Computed values

crystal  space group  system  method  result
cubic pyrochlore Nb2Ca2O7  -  scandium incorporated on the niobium sublattice (Sc_Nb), 1 of 8 replaced  DFT-r2SCAN  lattice constant a 10.44 Å; mean distance from the doped site to its 6 nearest neighbours 2.086 Å; change in volume per atom 0.039 %
L21 AlCo2Mn  -  tin incorporated on the manganese sublattice (Sn_Mn), 1 of 8 replaced  DFT-PBEsol  lattice constant a 5.668 Å; mean distance from the doped site to its 8 nearest neighbours 2.511 Å; change in volume per atom 2.304 %
Cd5Zn2Se3Te4  P1  Mg substituting for Cd (site 5 of 5), 1 in 10  DFT-r2SCAN  lattice constant a 4.400 Å; lattice constant b 9.846 Å; lattice constant c 10.82 Å; mean distance from the doped site to its 4 nearest neighbours 2.683 Å; change in volume per atom -0.457 %
Al2ZrSi  #139  tin incorporated on the aluminum sublattice (Sn_Al), 1 of 18 replaced  DFT-r2SCAN  lattice constant a 3.856 Å; lattice constant c 9.057 Å; mean distance from the doped site to its 12 nearest neighbours 2.989 Å; change in volume per atom 1.223 %
TaWGe  P31m  Mo substituting for Ta, 1 in 9  DFT-r2SCAN  lattice constant a 7.052 Å; lattice constant c 3.318 Å; mean distance from the doped site to its 13 nearest neighbours 2.912 Å; change in volume per atom -0.431 %
Al3PdY3Si2  -  slab model of the (10-10) surface, thickness ≈ 12 Å, indices referred to the ordered cell  DFT-PBEsol  lattice constant a 4.210 Å; lattice constant b 6.834 Å; mean distance to the nearest neighbour 2.706 Å; height between the outermost atoms 10.77 Å
Ga6P5Sb  #156  tin incorporated on the gallium sublattice (Sn_Ga) (site 2 of 6), 1 of 24 replaced  DFT-r2SCAN  lattice constant a 3.944 Å; lattice constant c 19.48 Å; mean distance from the doped site to its 4 nearest neighbours 2.621 Å; change in volume per atom 1.323 %
1T-PtSe2  #164  vanadium incorporated on the platinum sublattice, 1 of 9 replaced  r2SCAN+D3(BJ)  lattice constant a 3.722 Å; lattice constant c 5.236 Å; mean distance from the doped site to its 6 nearest neighbours 2.526 Å; change in volume per atom -0.900 %